{"compound": "SnTeS4", "system": "sheet", "method": "PBEsol", "IP [eV]": 5.9}
{"compound": "Sc6C2Bi3", "space_group": "I4/mmm, #139", "system": "(101) face, 13.0 Å thin film", "method": "BEEF-vdW", "remark": "doubtful: it includes the strain energy of another functional's geometry", "surface energy σ [J/m²]": 0.9}
{"compound": "ScCr2Te4", "space_group": "C2/m, #12", "system": "(110) face, 11.3 Å thin film", "method": "HSE06", "mean density of states in a window of roughly ±0.2 eV centred on E_F [states/eV per atom]": 0.145, "electron spin polarization in an energy window around E_F [%]": 100, "largest atomic spin magnetic moment [μ_B]": 3.791}
{"compound": "V4AlC2", "space_group": "Cmcm", "system": "Se substituting for C, 1 in 12", "method": "r2SCAN", "mean density of states in a window of roughly ±0.4 eV centred on E_F [states/eV per atom]": 0.633}
{"compound": "La2Pt4ZnGa3", "space_group": "P-4m2, #115", "system": "neutral Pt antisite on the Ga site (Pt_Ga) (5-fold site), 30-atom simulation cell, with respect to the elemental phases", "method": "PET-OMat-S (machine-learned potential)", "defect formation enthalpy ΔH_f [eV]": 0.5}
{"compound": "Sr2GeO4 (strontium orthogermanate)", "space_group": "P21/m, #11", "method": "PBEsol", "volume per atom [Å³/atom]": 16}
{"compound": "Na2InRhSe4", "space_group": "P2/m, #10", "method": "HSE06", "electron band mass [mₑ]": 0.30}
{"compound": "YPd5Al2", "space_group": "Fmmm", "system": "Sn substituting for Al, 1 in 8", "method": "PBEsol", "mean density of states in a window of roughly ±0.4 eV centred on E_F [states/eV per atom]": 0.262}
{"compound": "Sr2SnS3", "space_group": "C2/c", "method": "HISS", "theoretical minimum direct band gap [eV]": 2.623}
{"compound": "Cs5KS6", "space_group": "Amm2, #38", "method": "PBEsol+D3", "remark": "doubtful: it includes the strain energy of another functional's geometry", "alloy formation enthalpy from the P-62m parent compounds KS and CsS [meV per atom]": 2.775}
{"compound": "K2TiO3", "space_group": "Cmcm", "system": "Zr substituting for Ti, 1 in 6", "method": "r2SCAN", "substitution energy [eV]": 0.0}
{"compound": "ScCuSe2", "space_group": "P3m1, #156", "method": "LDA", "theoretical max. energy gap near E_F [eV]": 0.558, "theoretical HOMO-LUMO energy gap ΔE_HL [eV]": 0.558}
{"compound": "ordered W0.5Mo1.5C", "space_group": "P2, #3", "system": "neutral Mo vacancy defect (Vac_Mo) (site 1 of 3), 24-atom simulation cell, with respect to the elemental phases", "method": "PBEsol", "defect formation enthalpy ΔH_f [eV]": 2.8}
{"compound": "MoPt3Cu2", "space_group": "P4/mmm, #123", "method": "EAM (force field)", "C44 [GPa]": 74.26, "ν_VRH": 0.386, "polycrystalline longitudinal sound velocity [km/s]": 3.995, "S-wave velocity of the polycrystalline material [km/s]": 1.724, "Debye temperature from elastic constants [K]": 241.7}
{"compound": "RbAuHgS2", "space_group": "P-1", "system": "N substituting for S, 1 in 12", "method": "PBEsol", "net spin magnetization integrated over the cell [μ_B]": 1, "largest atomic spin magnetic moment [μ_B]": 0.400}
{"compound": "tetragonal bismuth oxybromide", "system": "neutral Br vacancy defect (Vac_Br), 24-atom simulation cell, with respect to the elemental phases", "method": "HSE06+D3(BJ)", "remark": "doubtful: it includes the strain energy of another functional's geometry", "defect formation enthalpy ΔH_f [eV]": 3.8}
{"compound": "ilmenite nickel titanate", "space_group": "R-3, #148", "system": "Zr on the Ni site (Zr_Ni), site fraction 1/8", "method": "PBEsol", "remark": "not the ground state", "net spin magnetization integrated over the cell [μ_B]": 12, "largest atomic spin magnetic moment [μ_B]": 1.407}
{"compound": "ordered Sn0.1875Si0.3125Ge0.5", "space_group": "R3m, #160", "system": "As on the Ge site (As_Ge) (site 5 of 8), site fraction 1/24", "method": "BEEF-vdW", "remark": "doubtful: it includes the strain energy of another functional's geometry", "substitution energy [eV]": 0.6}
{"compound": "TiMoNi4Si9", "space_group": "Cm, #8", "system": "neutral Ni vacancy defect (Vac_Ni) (site 4 of 4), supercell of 45 atoms", "method": "PBEsol", "mean density of states in a window of roughly ±0.4 eV centred on E_F [states/eV per atom]": 0.427}
{"compound": "Co9Se8", "space_group": "I4/mmm, #139", "system": "neutral Se vacancy defect (Vac_Se) (5-fold site), supercell of 34 atoms", "method": "SCAN+rVV10", "mean density of states in a window of roughly ±0.4 eV centred on E_F [states/eV per atom]": 0.411, "electron spin polarization in an energy window around E_F [%]": 32.85, "net spin magnetization integrated over the cell [μ_B]": 13.1, "largest atomic spin magnetic moment [μ_B]": 1.408}
{"compound": "CoNi2", "system": "thin (001)-oriented layer, ca. 10 Å thick, outermost nickel exchanged for silicon", "method": "PBEsol", "mean density of states in a window of roughly ±0.2 eV centred on E_F [states/eV per atom]": 1.318, "electron spin polarization in an energy window around E_F [%]": -68.07, "largest atomic spin magnetic moment [μ_B]": 1.672}
{"compound": "CrCo5", "space_group": "Cm, #8", "method": "PBEsol", "remark": "doubtful", "mean density of states in a window of roughly ±0.2 eV centred on E_F [states/eV per atom]": 1.162, "electron spin polarization in an energy window around E_F [%]": -9.99, "largest atomic spin magnetic moment [μ_B]": 1.210}
{"compound": "ordered AlAs0.6Sb0.4", "space_group": "Cm, #8", "method": "MS2", "remark": "doubtful", "electron band mass [mₑ]": 0.35}
{"compound": "Mn2FeGaC", "space_group": "P4/mmm, #123", "method": "PBEsol", "mean density of states in a window of roughly ±0.4 eV centred on E_F [states/eV per atom]": 0.835, "electron spin polarization in an energy window around E_F [%]": -25.03, "largest atomic spin magnetic moment [μ_B]": 1.213}